With PBE0-D3(BJ)//ωB97X-D3(BJ), we obtain for the Cd + H dissociation channel of the isolated CdH molecule (remark: not checked against measurements) a bond dissociation energy at 0 K of 0.77 eV.

With B2GP-PLYP-D3(BJ)//ωB97X-D3(BJ), we obtain for the gas-phase dissociation InMe3(C2H4) → InMe3 + C2H4 (remark: not checked against measurements) a bond dissociation energy at 0 K of 0.29 eV.

Calculations on the splitting of a free IF5 molecule into neutral IF4 and F fragments with r²SCAN-D4//ωB97X-D3(BJ) (remark: not checked against measurements) yield a bond dissociation energy at 0 K of 3.74 eV.

Calculations on the gas-phase dissociation InH3(OH2) → InH3 + H2O with r²SCAN-D4//ωB97X-D3(BJ) (remark: not checked against measurements) yield a bond dissociation energy at 0 K of 0.46 eV.

Calculations on the gas-phase dissociation WCp(CO)(NO) → W(CO)(NO) + Cp with ωB97M-V//ωB97X-D3(BJ) (remark: not checked against measurements; the double hybrid and the other functionals disagree; a ground state's spin is unsure) yield a bond dissociation energy at 0 K of 5.17 eV.

Calculations on the gas-phase dissociation ZnEt(OMe) → Zn(OMe) + C2H5 with B2GP-PLYP-D3(BJ)//ωB97X-D3(BJ) (remark: not checked against measurements) yield a bond dissociation energy at 0 K of 2.89 eV.

With r²SCAN-D4//ωB97X-D3(BJ), we obtain for the La + Br dissociation channel of the isolated LaBr molecule (remark: not checked against measurements; includes a large, rough spin-orbit shift; a ground state's spin is unsure; an atom's spin-orbit lowering may be too small) a bond dissociation energy at 0 K of 4.50 eV.

Calculations on the gas-phase dissociation Zr(iPr)(OMe)3 → Zr(iPr)(OMe)2 + OCH3 with ωB97M-V//ωB97X-D3(BJ) (remark: not checked against measurements) yield a bond dissociation energy at 0 K of 5.04 eV.

With PBE0-D3(BJ)//ωB97X-D3(BJ), we obtain for the gas-phase dissociation GeMe3I → GeMe2I + CH3 (remark: not checked against measurements) a bond dissociation energy at 0 K of 3.24 eV.

Calculations on the splitting of a free HfBr2 molecule into neutral HfBr and Br fragments with CCSD(T)//ωB97X-D3(BJ) (remark: not checked against measurements; includes a large, rough spin-orbit shift) yield a bond dissociation energy at 0 K of 4.50 eV.

Calculations on the splitting of a free CoHF2 molecule into neutral CoHF and F fragments with PBE0-D3(BJ)//ωB97X-D3(BJ) (remark: not checked against measurements) yield a bond dissociation energy at 0 K of 3.57 eV.

Calculations on the gas-phase dissociation Ta(NtBu)H3 → TaH3 + NtBu with ωB97M-V//ωB97X-D3(BJ) (remark: not checked against measurements) yield a bond dissociation energy at 0 K of 6.51 eV.

Calculations on the gas-phase dissociation SbO(OH) → SbO + OH with CCSD(T)//ωB97X-D3(BJ) (remark: not checked against measurements) yield a bond dissociation energy at 0 K of 3.69 eV.

Calculations on the gas-phase dissociation TiCl4(PMe3) → TiCl4 + PMe3 with PBE0-D3(BJ)//ωB97X-D3(BJ) (remark: not checked against measurements) yield a bond dissociation energy at 0 K of 0.95 eV.

Calculations on the reaction Mo(CO)3(PH3)(g) → Mo(CO)2(PH3)(g) + CO(g) with PBE0-D3(BJ)//ωB97X-D3(BJ) (remark: not checked against measurements) yield a bond dissociation energy at 0 K of 2.09 eV.

Calculations on the splitting of a free SnBr3I molecule into neutral SnBr3 and I fragments with r²SCAN-D4//ωB97X-D3(BJ) (remark: not checked against measurements) yield a bond dissociation energy at 0 K of 2.25 eV.

Calculations on the splitting of a free GeBrI2 molecule into neutral GeBrI and I fragments with ωB97M-V//ωB97X-D3(BJ) (remark: not checked against measurements) yield a bond dissociation energy at 0 K of 0.87 eV.

With B2GP-PLYP-D3(BJ)//ωB97X-D3(BJ), we obtain for the gas-phase dissociation SMe → H2CS + H (parent molecule: methanethiyl radical) (remark: not checked against measurements) a bond dissociation energy at 0 K of 2.20 eV.

Calculations on the gas-phase dissociation Sb(vinyl)3 → Sb(vinyl)2 + C2H3 with r²SCAN-D4//ωB97X-D3(BJ) (remark: not checked against measurements) yield a bond dissociation energy at 0 K of 2.40 eV.

With PBE0-D3(BJ)//ωB97X-D3(BJ), we obtain for the gas-phase dissociation Al(tBu)3 → Al(tBu)2 + tBu (remark: not checked against measurements) a bond dissociation energy at 0 K of 2.59 eV.

Calculations on the gas-phase dissociation HfBr4 → HfBr3 + Br with CCSD(T)//ωB97X-D3(BJ) (remark: not checked against measurements) yield a bond dissociation energy at 0 K of 4.50 eV.

Calculations on the splitting of a free HfHF2 molecule into neutral HfF2 and H fragments with r²SCAN-D4//ωB97X-D3(BJ) (remark: not checked against measurements; the spin-orbit correction may lower a closed shell slightly too much) yield a bond dissociation energy at 0 K of 3.13 eV.

With PBE0-D3(BJ)//ωB97X-D3(BJ), we obtain for the splitting of a free TaCl2Br molecule into neutral TaClBr and Cl fragments (remark: not checked against measurements; a ground state's spin is unsure) a bond dissociation energy at 0 K of 4.72 eV.

With PBE0-D3(BJ)//ωB97X-D3(BJ), we obtain for the gas-phase dissociation MoO2Cl(OiPr) → MoOCl(OiPr) + O (remark: not checked against measurements) a bond dissociation energy at 0 K of 6.14 eV.